DFT results

At the DFT (PBEsol) level, Y- and F-doped o-Hf0.5Zr0.5O2 (Pca2₁), Y on 3.12% of cation sites and F on 1.56% of anion sites (relaxed lattice parameters and positions (zero stress), one Zr16Hf15YO63F SQS, no configurational averaging) shows a direction-averaged clamped-strain static permittivity of 24.1, an ε_a at fixed strain (static, long axis) of 21.1, a strain-clamped static dielectric constant ε_bb of 26.4 and a static k value along the polar c axis at fixed strain of 24.8. According to DFT (PBEsol), the anatase polymorph of TiO2 with substitution of 1 Ti by Sb and 1 O by N in every 16 formula units (lowest-energy arrangement found, relaxed stress-free, SG Pm, a ≤ b per the ideal anatase lattice, single domain at 0 K with strain fixed) (remark: the same calculation in r2SCAN+rVV10 missed its lab check) has an average static dielectric constant of 47.2, a total (electronic + ionic) dielectric constant along a of 56.5, a static ε_r along b of 57.5 and a static k value in the c direction of 27.7. At the DFT (PBEsol) level, monoclinic P21/c Hf0.5Zr0.5O2 co-doped with Al (12.5%) and Mo (6.25%) on the cation sublattice (relaxed lattice parameters and positions (zero stress), one Hf13Zr13Al4Mo2O64 SQS, no configurational averaging) shows a direction-averaged clamped-strain static permittivity of 23.0, a minimum principal static dielectric constant (clamped, constant strain) of 16.4, an intermediate principal component of the static permittivity tensor (clamped) of 21.4 and a highest principal static k value at fixed strain of 31.3. At the DFT-LDA level, anatase TiO2:La,Sb (1 La and 1 Sb at Ti sites, 16-formula-unit cell) (lowest-energy arrangement found, relaxed stress-free, SG Pm, a ≤ b per the ideal anatase lattice, single domain at 0 K with strain fixed) (remark: the same calculation in r2SCAN+rVV10 missed its lab check; a very soft mode makes the permittivity uncertain along one axis; functionals give different space groups; the cell is polar, so this may be a frozen ferroelectric's response) shows an average static dielectric constant of 71.3, a total (electronic + ionic) dielectric constant along a of 35.4, a static ε_r along b of 157 and a static k value in the c direction of 21.8. According to r²SCAN+rVV10 with PBEsol's Born charges and ε∞, RP-structured Ba4Hf3O10 ((001) film at -2% biaxial strain, space group Cmce, the ideal Ruddlesden-Popper cell's axes a ≤ b, single domain at 0 K and fixed strain) (remark: not checked against measurements) has an average static dielectric constant of 26.0, an out-of-plane static dielectric constant of 27.2, a total (electronic + ionic) dielectric constant along a of 25.5, a static ε_r along b of 25.5 and a static k value in the c direction of 27.2. According to r2SCAN meta-GGA, tetragonal (P42/nmc) HfO2 with La on 6.25% of the cation sites and compensating vacancies on 1.56% of the O sites (clamped to the polar phase's (111) plane at +3% biaxial strain, in its own lowest orientation, one quasi-random Hf30La2O63 cell) (remark: the same calculation in r2SCAN+rVV10 missed its lab check; the tetragonal cell is distorted, and is tetragonal only on average; linear only in small fields) has a direction-averaged clamped-strain static permittivity of 38.3, a zero-frequency out-of-plane permittivity, strain-clamped, with the fourfold axis roughly 55° from the film normal of 22.7, a minimum principal static dielectric constant (clamped, constant strain) of 19.7, an intermediate principal component of the static permittivity tensor (clamped) of 24.2 and a highest principal static k value at fixed strain of 71.0. At the DFT (PBEsol) level, (La, Mo)-codoped t-Hf0.5Zr0.5O2 (P42/nmc) with dopants on 12.5% and 6.25% of cation sites, respectively (relaxed lattice parameters and positions (zero stress), one Hf13Zr13La4Mo2O64 SQS, no configurational averaging) (remark: the same calculation in r2SCAN+rVV10 missed its lab check; the tetragonal cell is distorted, and is tetragonal only on average) shows a direction-averaged clamped-strain static permittivity of 37.9, a minimum principal static dielectric constant (clamped, constant strain) of 24.8, an intermediate principal component of the static permittivity tensor (clamped) of 39.4 and a highest principal static k value at fixed strain of 49.4. According to r2SCAN meta-GGA, monoclinic (P21/c) HfO2 with La on 6.25% of the cation sites and P on 6.25% of the cation sites (stress-free, one quasi-random Hf28La2P2O64 cell) has a direction-averaged clamped-strain static permittivity of 19.4, a minimum principal static dielectric constant (clamped, constant strain) of 15.8, an intermediate principal component of the static permittivity tensor (clamped) of 18.0 and a highest principal static k value at fixed strain of 24.3. At the DFT (PBEsol) level, perovskite-type SrHfO3 co-doped on the Hf sublattice with 1 Zn and 2 Nb per 8 formula units (lowest-energy ordering found, zero-stress cell, space group P-1, pseudocubic lattice parameters a ≤ b ≤ c, single domain at 0 K under fixed strain) (remark: the same calculation in r2SCAN+rVV10 missed its lab check) shows an average static dielectric constant of 40.9, a total (electronic + ionic) dielectric constant along a of 41.1, a static ε_r along b of 41.9 and a static k value in the c direction of 39.6. According to DFT-LDA, tetragonal (P42/nmc) ZrO2 with Sc on 12.5% of the cation sites and compensating vacancies on 3.12% of the O sites (clamped to the polar phase's (001) plane at 0% biaxial strain, in its own lowest orientation, one quasi-random Zr28Sc4O62 cell) (remark: the same calculation in r2SCAN+rVV10 missed its lab check) has a direction-averaged clamped-strain static permittivity of 37.3, a static permittivity normal to the film at fixed strain, with its fourfold axis in the film's plane of 43.8, a minimum principal static dielectric constant (clamped, constant strain) of 22.3, an intermediate principal component of the static permittivity tensor (clamped) of 41.7 and a highest principal static k value at fixed strain of 47.9. At the r²SCAN+rVV10 level, monoclinic P21/c Hf0.5Zr0.5O2 co-doped with Ba (3.12%) and W (3.12%) on the cation sublattice (relaxed lattice parameters and positions (zero stress), one Hf15Zr15BaWO64 SQS, no configurational averaging) shows a direction-averaged clamped-strain static permittivity of 20.0, a minimum principal static dielectric constant (clamped, constant strain) of 16.2, an intermediate principal component of the static permittivity tensor (clamped) of 21.0 and a highest principal static k value at fixed strain of 22.7. At the DFT-LDA level, polar o-HfO2 co-doped on the cation sublattice with Ba (6.25%) and W (6.25%) (relaxed lattice parameters and positions (zero stress), one Hf28Ba2W2O64 SQS, no configurational averaging) shows a direction-averaged clamped-strain static permittivity of 25.2, an ε_a at fixed strain (static, long axis) of 22.1, a strain-clamped static dielectric constant ε_bb of 28.9 and a static k value along the polar c axis at fixed strain of 24.6. According to DFT (PBEsol), P42/nmc-phase HfO2 whose cation sites are 18.8% Pr and whose O sites are 4.69% vacant, the vacancies compensating the dopant (relaxed lattice parameters and positions (zero stress), one Hf26Pr6O61 SQS, no configurational averaging) (remark: the same calculation in r2SCAN+rVV10 missed its lab check; the tetragonal cell is distorted, and is tetragonal only on average; nearer to cubic than to tetragonal) has a direction-averaged clamped-strain static permittivity of 30.4, a minimum principal static dielectric constant (clamped, constant strain) of 26.7, an intermediate principal component of the static permittivity tensor (clamped) of 28.5 and a highest principal static k value at fixed strain of 35.9. According to r2SCAN meta-GGA, monoclinic (P21/c) HfO2 with Ga on 9.38% of the cation sites and V on 9.38% of the cation sites (stress-free, one quasi-random Hf26Ga3V3O64 cell) has a direction-averaged clamped-strain static permittivity of 20.9, a minimum principal static dielectric constant (clamped, constant strain) of 16.2, an intermediate principal component of the static permittivity tensor (clamped) of 22.0 and a highest principal static k value at fixed strain of 24.6. At the r²SCAN+rVV10 level, monoclinic P21/c ZrO2 co-doped with Ba (3.12%) and W (3.12%) on the cation sublattice (relaxed lattice parameters and positions (zero stress), one Zr30BaWO64 SQS, no configurational averaging) shows a direction-averaged clamped-strain static permittivity of 21.3, a minimum principal static dielectric constant (clamped, constant strain) of 17.3, an intermediate principal component of the static permittivity tensor (clamped) of 22.4 and a highest principal static k value at fixed strain of 24.2. According to r2SCAN meta-GGA, P42/nmc-phase ZrO2 whose cation sites are 6.25% Nd and whose O sites are 1.56% vacant, the vacancies compensating the dopant (on a (001) polar-phase template at 0% epitaxial strain, in its own energetically favored orientation, one Zr30Nd2O63 quasirandom configuration) (remark: the same calculation in r2SCAN+rVV10 missed its lab check) has a direction-averaged clamped-strain static permittivity of 46.5, a static permittivity normal to the film at fixed strain, with its fourfold axis in the film's plane of 56.3, a minimum principal static dielectric constant (clamped, constant strain) of 20.6, an intermediate principal component of the static permittivity tensor (clamped) of 52.3 and a highest principal static k value at fixed strain of 66.7. At the DFT (PBEsol) level, monoclinic (P21/c) Hf0.5Zr0.5O2 with Gd on 6.25% and Ti on 3.12% of cation sites and compensating vacancies on 1.56% of O sites (relaxed lattice parameters and positions (zero stress), one Zr15Hf14Gd2TiO63 SQS, no configurational averaging) shows a direction-averaged clamped-strain static permittivity of 19.7, a minimum principal static dielectric constant (clamped, constant strain) of 16.7, an intermediate principal component of the static permittivity tensor (clamped) of 20.2 and a highest principal static k value at fixed strain of 22.1. According to DFT-LDA, Er-substituted SrZrO3 perovskite (2 Er replacing Zr, 1 O vacancy, 8-f.u. cell) (most stable configuration found, fully relaxed, Pm symmetry, pseudocubic a ≤ b ≤ c, clamped single-domain values at 0 K) (remark: the same calculation in r2SCAN+rVV10 missed its lab check; the cell is polar, so this may be a frozen ferroelectric's response) has an average static dielectric constant of 30.1, a total (electronic + ionic) dielectric constant along a of 36.1, a static ε_r along b of 26.1 and a static k value in the c direction of 28.1. According to r2SCAN meta-GGA, (La, P)-codoped t-HfO2 (P42/nmc) with dopants on 3.12% and 3.12% of cation sites, respectively (relaxed lattice parameters and positions (zero stress), one Hf30LaPO64 SQS, no configurational averaging) (remark: the same calculation in r2SCAN+rVV10 missed its lab check; the tetragonal cell is distorted, and is tetragonal only on average; linear only in small fields) has a direction-averaged clamped-strain static permittivity of 43.9, a minimum principal static dielectric constant (clamped, constant strain) of 21.3, an intermediate principal component of the static permittivity tensor (clamped) of 52.5 and a highest principal static k value at fixed strain of 58.0. At the DFT-LDA level, polar orthorhombic (Pca21) Hf0.25Zr0.75O2 with Ti on 6.25% of the cation sites (stress-free, one quasi-random Zr23Hf7Ti2O64 cell) shows a direction-averaged clamped-strain static permittivity of 25.6, an ε_a at fixed strain (static, long axis) of 22.2, a strain-clamped static dielectric constant ε_bb of 28.4 and a static k value along the polar c axis at fixed strain of 26.2.